Computed values

Formula, Symmetry, Theory, ΔHf [eV atom⁻¹]
CoNiAl2O6, R3, PBEsol, -2.0
Fe2Pt3Ni, P2/m, SevenNet-0 (machine-learned potential), -0.2